Mo3Al [Pm-3n], interstitial H, most stable site, H taken from H2 gas / RPBE on rescaled r2SCAN geometries (remark: not checked against measurements) / dissolution energy neglecting zero-point vibrations: 0.59 eV / ΔE_sol (with r2SCAN ZPE correction): 0.68 eV
Si–O cleavage by HF at Si(OH)2-O in the Si(OH)2O(SiH2O) ring (strained-SiO2 cluster model, aqueous), 3 further explicit waters, etchant at 1 mol/L, associative path / LC-ωPBE-D3(BJ)/SMD//B3LYP-D4 (remark: this method missed its lab check; the change with temperature is unreliable) / log10 of the per-bond transition state theory rate in s⁻¹ at 80 °C in 1 M etchant: 6.5
interstitial H near the interfaces of HfO2 on an interfacial SiO2 layer on Si(001), 0.7 Å into the Si from interface 1, the upper (001) face of Si against SiO2, bonded to 2 Si at charge +1, bonded to 1 Si at charge -1 / HSE (remark: one site in one model; this method missed its lab check; includes rebonding) / configuration coordinate displacement ΔQ for the +1/-1 transition: 5.5 amu^½ Å
ZrO2(-111) (monoclinic phase, bare surface), etch step *ZrCl + *O + HCl(g) → *ZrCl-Cl + *O-H (HCl splitting its H-Cl bond; once the site has reacted with 1 HCl), 1.33 nm² cell / HSE06-D3(BJ)//r2SCAN+rVV10 (remark: not checked against measurements; a barrierless path may exist; a higher saddle may lie on the way; no saddle was found) / activation barrier relative to the initial state: 0.37 eV
the reaction TiBr3* → TiBr2* + Br* on Si-terminated C49-TiSi2(021) (axes a < c < b) / harmonic transition-state theory on RPBE//rev-vdW-DF2 / common logarithm of the rate constant of the back reaction in s⁻¹ per site, at 300 °C and unit coverages: 7.4
polar orthorhombic (Pca21) Hf0.5Zr0.5O2 with Sc on 6.25% of the cation sites and compensating vacancies on 1.56% of the O sites, (001) film at +3% biaxial strain, one quasi-random Hf15Zr15Sc2O63 cell, uniform polarization reversal with the polar and spacer layers swapping roles / HSE06 on r2SCAN+rVV10 geometries (remark: not checked against measurements; the path passes a structure below both polar states; probably an upper bound; may be too low, as this method's own top may lie elsewhere) / polarisation switching barrier: 1.0 meV per formula unit
a-Si3N4 with 4.3 NH2/nm² and 4.3 NH/nm², MoOF4 adsorbed, 1.16 nm² cell, gas at 10 Pa / transition-state theory on optB88-vdW//r2SCAN+rVV10 (remark: not checked against measurements; an electron probably moves on adsorption; one patch of a glass that a learned potential made; the slab has a lower form) / log10 θ_mol,eq (fractional, non-reactive) at 250 °C: -0.1
dissociation of Al(CH3CH(CH2)CH3)3F* into Al(CH3CH(CH2)CH3)3* and F* on Al/Rh-terminated RhAl(110) / rev-vdW-DF2 (remark: this method missed its lab check) / Ea from the adsorbed reactant: 1.13 eV
hydroxylated m-HfO2(-111) (2.3 terminal OH nm⁻², 2.3 bridging OH nm⁻²), reaction O-H* + O-HfBr3* → (O)2HfBr2* + HBr (later ligand exchange; following O-H* + HfBr4 → O-HfBr3* + HBr; the grafted Hf is bonded to two O and one OH of the surface), 1.31 nm² cell / r2SCAN+rVV10 (remark: other bonds change too; the saddle may be that of another motion) / q_Bader of the reacting O atom at the TS: -1.23 e / q_Bader of the reacting H atom at the TS: 0.23 e / q_Bader of the reacting Br atom at the TS: -0.19 e
elementary step AlH(CH3)Cl* → AlHCl* + CH3* on Al3Sc(111) with mixed Al/Sc termination / optB88-vdW//rev-vdW-DF2 (remark: the same calculation in rev-vdW-DF2 missed its lab check) / Ea from the adsorbed reactant: 0.73 eV / transition-state energy referenced to the vapor-phase reactant: -0.99 eV
the aqueous cleavage of the Sn-O bond of Sn(OH)3-OIn(OH)2(H2O) (a cluster model of an oxide of In, Ga, Zn or Sn, such as IGZO or ITO) by HF, 3 further explicit waters, etchant at 1 mol/L, a path on which the metal first binds the new group / ωB97M-V/SMD//B3LYP-D4 (remark: this method missed its lab check; includes the metal's uptake of water; the metal may hold too few waters; forms with a further bridge, which can be much lower, were left out) / Gibbs free energy of the reactant complex relative to the separated reactants at 25 °C: -82.1 kJ mol⁻¹ / ΔG‡(TS1) vs. separated reactants (Sn–F formation, 25 °C): -62.9 kJ mol⁻¹ / relative free energy of the pre-cleavage intermediate carrying a new non-aqua ligand on the metal (25 °C, sum of isolated reactants set to zero): -125.1 kJ mol⁻¹ / G(TS2) − G(separated reactants) for the Sn–O bond-breaking step at 25 °C: -72.3 kJ mol⁻¹ / free energy of the product complex with respect to the isolated reactants at 25 °C: -74.7 kJ mol⁻¹
thermal ALD of PtSi on Si-terminated PtSi(011) (axes b < a < c) from PtF6, then SiH3CH3, doses: 10 Pa for 2 s then 100 Pa for 10 s, with 5 s purges / a mean-field microkinetic model on optB88-vdW//rev-vdW-DF2 (worse than guessing on published processes) (remark: this model missed its lab check; some by-products' volatility is assumed; saturation is unsure, as dense layers rebuild the surface; self-limited growth, off the film's composition; the outcome rests on a by-product's vapour pressure, which is very unsure) / net per-cycle Pt growth at 100 °C: 0.97 atoms/nm² / net per-cycle Si growth at 100 °C: 0.00 atoms/nm²
OSG (SiCOH) with one methyl group per three Si atoms (modeled as Si30C10O55H30), reaction Si-O + HF → Si-F + H-O of one molecule with one Si-O bond, at one 1.6 Å bond picked as typical, with the attacked Si bonded to 4 O, and the leaving O to 2 Si at an angle of 164° to the bond / r2SCAN on r2SCAN+rVV10 geometries (remark: barely checked against measurements; the glass is a bond-switching model; probably about 0.2 eV too low, to judge by coupled cluster on molecules; the highest of 2 saddles; a higher saddle may lie on the way) / ΔE‡ (relative to the separated gas molecule and glass): 1.08 eV / activation energy Ea from the lowest-energy pre-reaction state at the bond: 1.42 eV
aqueous reaction Si(NH2)2(OH)-NHSiH3 + NH2O⁻ (Si–N scission, SiN_x cluster model), 3 further explicit waters, etchant at 1 mol/L, associative path / r2SCAN-D4/SMD//B3LYP-D4 (remark: this method missed its lab check; in ωB97M-V/SMD it lies below a neighboring minimum, so is no barrier from that side) / ΔG(TS3, Si–N cleavage) vs. separated reactants at 25 °C: 44.0 kJ mol⁻¹
interstitial N at the asymmetric 52.2° grain boundary (3 -4 0)/(2 -11 10) (Σ75) in fcc Cu, site ranked 47 of 90 from the most stable by a learned potential, 1.04 solute atoms per nm² / r²SCAN (remark: not checked against measurements; may depend on the cell's size) / ΔE_seg (reference: solute at its most stable site in bulk Cu, negative = favourable): -0.41 eV
HF on Si(111) terminated by one H atom per surface Si atom, coverage 0.87 per nm², intact / r2SCAN+rVV10 / deformation energy of the substrate: 0.01 eV / molecular deformation energy on adsorption: 0.01 eV / interaction energy between the deformed adsorbate and the deformed surface: -0.16 eV / E_ads,nl (nonlocal dispersion part of the adsorption energy): -0.05 eV / change in zero-point vibrational energy on adsorption: 0.04 eV / largest harmonic wavenumber of the adsorbed species: 3822 cm⁻¹